Computed values

- L12 PtCu3: r2SCAN+SOC (remark: not checked against measurements) resistivity–mean free path product, constant-λ approximation 8.89 ×10⁻¹⁶ Ω m²
- MnP-type MoAs (Pnma), r2SCAN structure, axes b < a < c: LAK product of bulk resistivity and electron mean free path for current along a, with constant mean free path 16.1 ×10⁻¹⁶ Ω m², resistivity–mean free path product for transport along b, constant-λ approximation 18.3 ×10⁻¹⁶ Ω m², ρλ along the c axis at constant λ 28.9 ×10⁻¹⁶ Ω m², ρλ (constant λ, from direction-averaged σ) 19.8 ×10⁻¹⁶ Ω m²
- A15 V3As (Pm-3n), at the r2SCAN equilibrium geometry: LAK resistivity–mean free path product, constant-λ approximation 25.3 ×10⁻¹⁶ Ω m²
- Ca5Hg3 (I4/mcm), at the r2SCAN equilibrium geometry: r2SCAN+SOC product of bulk resistivity and electron mean free path for current along a, with constant mean free path 33.1 ×10⁻¹⁶ Ω m², ρλ along the c axis at constant λ 29.2 ×10⁻¹⁶ Ω m², ρλ (constant λ, from direction-averaged σ) 31.7 ×10⁻¹⁶ Ω m²
- CaPtSi (P21/c), r2SCAN-relaxed structure, b < a < c: LAK ρλ (constant λ, from direction-averaged σ) 38.5 ×10⁻¹⁶ Ω m²
- ZrRu2 (P63/mmc), r2SCAN structure: GGA-PBEsol product of bulk resistivity and electron mean free path for current along a, with constant mean free path 16.6 ×10⁻¹⁶ Ω m², ρλ along the c axis at constant λ 11.8 ×10⁻¹⁶ Ω m², ρλ (constant λ, from direction-averaged σ) 14.6 ×10⁻¹⁶ Ω m²
- platinum cobaltate (CoPtO2) (R-3m), at the r2SCAN equilibrium geometry: LAK product of bulk resistivity and electron mean free path for current along a, with constant mean free path 15.0 ×10⁻¹⁶ Ω m², ρλ along the c axis at constant λ 25800 ×10⁻¹⁶ Ω m², ρλ (constant λ, from direction-averaged σ) 22.4 ×10⁻¹⁶ Ω m²
- Mo3Se4 (R-3), r2SCAN structure: LAK product of bulk resistivity and electron mean free path for current along a, with constant mean free path 70.0 ×10⁻¹⁶ Ω m², ρλ along the c axis at constant λ 105 ×10⁻¹⁶ Ω m², ρλ (constant λ, from direction-averaged σ) 78.8 ×10⁻¹⁶ Ω m²
- Mg2Au (Pnma), r2SCAN-relaxed structure, b < a < c: HSE product of bulk resistivity and electron mean free path for current along a, with constant mean free path 11.8 ×10⁻¹⁶ Ω m², resistivity–mean free path product for transport along b, constant-λ approximation 10.1 ×10⁻¹⁶ Ω m², ρλ along the c axis at constant λ 10.1 ×10⁻¹⁶ Ω m², ρλ (constant λ, from direction-averaged σ) 10.6 ×10⁻¹⁶ Ω m²
- CaIn (Pm-3m), at the r2SCAN equilibrium geometry: r²SCAN (remark: the lattice has imaginary phonons at 295 K in one or more functionals) resistivity–mean free path product, constant-λ approximation 12.4 ×10⁻¹⁶ Ω m²
- VIr3 (Pm-3m): RPBE (remark: not checked against measurements) resistivity–mean free path product, constant-λ approximation 10.7 ×10⁻¹⁶ Ω m²
- NbRh (P2/m), r2SCAN-relaxed structure, b < a < c: r²SCAN (remark: the lattice has imaginary phonons at 295 K in one or more functionals) ρλ (constant λ, from direction-averaged σ) 7.78 ×10⁻¹⁶ Ω m²
- Al5Mo (R-3c), at the r2SCAN equilibrium geometry: LAK product of bulk resistivity and electron mean free path for current along a, with constant mean free path 22.4 ×10⁻¹⁶ Ω m², ρλ along the c axis at constant λ 20.0 ×10⁻¹⁶ Ω m², ρλ (constant λ, from direction-averaged σ) 21.5 ×10⁻¹⁶ Ω m²
- ZrNi2Al5 (I4/mmm): HSE (remark: not checked against measurements) product of bulk resistivity and electron mean free path for current along a, with constant mean free path 13.5 ×10⁻¹⁶ Ω m², ρλ along the c axis at constant λ 30.8 ×10⁻¹⁶ Ω m², directionally averaged resistivity–mean free path product, constant-λ approximation 16.6 ×10⁻¹⁶ Ω m²
- naldrettite (Pd2Sb), geometry optimized at the r²SCAN level, axis convention a < c < b: LAK product of bulk resistivity and electron mean free path for current along a, with constant mean free path 25.6 ×10⁻¹⁶ Ω m², resistivity–mean free path product for transport along b, constant-λ approximation 28.6 ×10⁻¹⁶ Ω m², ρλ along the c axis at constant λ 30.8 ×10⁻¹⁶ Ω m², ρλ (constant λ, from direction-averaged σ) 28.2 ×10⁻¹⁶ Ω m²
- IrGe4 (P3121), at the r2SCAN equilibrium geometry: HSE product of bulk resistivity and electron mean free path for current along a, with constant mean free path 126 ×10⁻¹⁶ Ω m², ρλ along the c axis at constant λ 23.4 ×10⁻¹⁶ Ω m², ρλ (constant λ, from direction-averaged σ) 51.1 ×10⁻¹⁶ Ω m²
- LuCuSn (P63/mmc), at the r2SCAN equilibrium geometry: GGA-PBEsol product of bulk resistivity and electron mean free path for current along a, with constant mean free path 18.4 ×10⁻¹⁶ Ω m², ρλ along the c axis at constant λ 32.8 ×10⁻¹⁶ Ω m², ρλ (constant λ, from direction-averaged σ) 21.6 ×10⁻¹⁶ Ω m²
- La2BiO2 (I4/mmm), at the r2SCAN equilibrium geometry: r2SCAN+SOC product of bulk resistivity and electron mean free path for current along a, with constant mean free path 22.8 ×10⁻¹⁶ Ω m², ρλ along the c axis at constant λ 1480 ×10⁻¹⁶ Ω m², ρλ (constant λ, from direction-averaged σ) 33.9 ×10⁻¹⁶ Ω m²
- Na3Pt4Ge4 (I-43m), at the r2SCAN equilibrium geometry: GGA-PBEsol resistivity–mean free path product, constant-λ approximation 24.8 ×10⁻¹⁶ Ω m²
- PtIn2 (Fm-3m), at the r2SCAN equilibrium geometry: HSE resistivity–mean free path product, constant-λ approximation 9.43 ×10⁻¹⁶ Ω m²
- LuNiGa (Pnma), r2SCAN structure, axes b < a < c: HSE product of bulk resistivity and electron mean free path for current along a, with constant mean free path 13.7 ×10⁻¹⁶ Ω m², resistivity–mean free path product for transport along b, constant-λ approximation 11.7 ×10⁻¹⁶ Ω m², ρλ along the c axis at constant λ 25.1 ×10⁻¹⁶ Ω m², ρλ (constant λ, from direction-averaged σ) 15.1 ×10⁻¹⁶ Ω m²
- hcp Ru (P63/mmc): GGA-PBEsol (remark: not checked against measurements) product of bulk resistivity and electron mean free path for current along a, with constant mean free path 5.11 ×10⁻¹⁶ Ω m², ρλ along the c axis at constant λ 3.78 ×10⁻¹⁶ Ω m², directionally averaged resistivity–mean free path product, constant-λ approximation 4.58 ×10⁻¹⁶ Ω m²
- La4CoCd (F-43m), at the r2SCAN equilibrium geometry: GGA-PBEsol resistivity–mean free path product, constant-λ approximation 43.5 ×10⁻¹⁶ Ω m²
- C14 Laves phase YRe2, at the r2SCAN equilibrium geometry: LAK product of bulk resistivity and electron mean free path for current along a, with constant mean free path 16.3 ×10⁻¹⁶ Ω m², ρλ along the c axis at constant λ 10.9 ×10⁻¹⁶ Ω m², ρλ (constant λ, from direction-averaged σ) 14.0 ×10⁻¹⁶ Ω m²